near-interface Ge dangling bond with three Ge back-bonds at GeO2/Ge(001), 1.5 Å into the Ge from interface 2, total charge 0, reaction: Ge-H + H′2 → Ge-H′ + HH′ by r2SCAN + harmonic transition-state theory (remark: one path at one site in one model; only H's modes are counted; no tunnelling; not checked against measurements) -> forward-rate isotope ratio, H over D, at T = 125 °C 2.5, forward-rate isotope ratio, H over D, at T = 400 °C 2.3, kH/kD for the reverse reaction at 125 °C 2.6, kH/kD for the reverse reaction at 400 °C 2.3
V_O near the SiO2/polar-face 4H-SiC interface (model 3), 0.6 Å into the amorphous SiO2 from interface 2, the C face, (000-1), of 4H-SiC against SiO2, total charge 0, reaction: Si-C + H2 → Si-H + H-C by r2SCAN + harmonic transition-state theory (remark: one path at one site in one model; may include a change elsewhere in the stack; only H's modes are counted; no tunnelling; not checked against measurements) -> forward-rate isotope ratio, H over D, at T = 125 °C 1.3, forward-rate isotope ratio, H over D, at T = 400 °C 1.6, kH/kD for the reverse reaction at 125 °C 3.2, kH/kD for the reverse reaction at 400 °C 2.2
near-interface Si dangling bond with three Si back-bonds at HfO2/Si(001), 0.7 Å into the Si from interface 2, the lower (001) face of Si against HfO2, total charge 0, reaction: among the atoms of Si-H + HCl, a step that breaks Si-H, O-H and Hf-Cl and forms Si-Cl, Hf-Cl, Hf-H and H-H by r2SCAN + harmonic transition-state theory (remark: one path at one site in one model; a more direct path may be much lower; only H's modes are counted; no tunnelling; not checked against measurements) -> forward-rate isotope ratio, H over D, at T = 125 °C 3.5, forward-rate isotope ratio, H over D, at T = 400 °C 2.2, kH/kD for the reverse reaction at 125 °C 3.3, kH/kD for the reverse reaction at 400 °C 2.3
oxygen vacancy (V_O) in the vicinity of the Si4O5N2/Si(001) interface, 1.3 Å into the Si from interface 2, total charge +1, reaction: Si-H-Si → Si-Si + H on a nearby anion by r2SCAN + harmonic transition-state theory (remark: one path at one site in one model; only H's modes are counted; no tunnelling; not checked against measurements) -> forward-rate isotope ratio, H over D, at T = 125 °C 2.1, forward-rate isotope ratio, H over D, at T = 400 °C 1.7
an O vacancy near the interface of orthorhombic Hf0.5Zr0.5O2(100) on amorphous Al2O3, 2.3 Å into the amorphous Al2O3 from interface 1, total charge 0, reaction: the O vacancy + H2 → 2 H on its cations by r2SCAN + harmonic transition-state theory (remark: one path at one site in one model; only H's modes are counted; no tunnelling; not checked against measurements) -> forward-rate isotope ratio, H over D, at T = 125 °C 2.5, forward-rate isotope ratio, H over D, at T = 400 °C 2.2, kH/kD for the reverse reaction at 125 °C 1.6, kH/kD for the reverse reaction at 400 °C 1.5
Si_2O≡Si• center near the interface in model 2 of HfO2/SiO2 on Si(001), 0.5 Å into the Si from interface 1, the upper (001) face of Si against SiO2, total charge 0, reaction: Si• + HCl → Si-Cl + H by r2SCAN + harmonic transition-state theory (remark: one path at one site in one model; only H's modes are counted, with one too many at the saddle; no tunnelling; not checked against measurements) -> forward-rate isotope ratio, H over D, at T = 125 °C 3.0, forward-rate isotope ratio, H over D, at T = 400 °C 1.7, kH/kD for the reverse reaction at 125 °C 1.0, kH/kD for the reverse reaction at 400 °C 1.0
regular Si–O bond, near-interface, SiO2 on Ge(001), 1.8 Å into the amorphous SiO2 from interface 1, total charge 0, reaction: Si-O + H2 → Si-H + H-O by r2SCAN + harmonic transition-state theory (remark: one path at one site in one model; may include a change elsewhere in the stack; only H's modes are counted; no tunnelling; not checked against measurements) -> forward-rate isotope ratio, H over D, at T = 125 °C 1.4, forward-rate isotope ratio, H over D, at T = 400 °C 1.7, kH/kD for the reverse reaction at 125 °C 3.9, kH/kD for the reverse reaction at 400 °C 2.5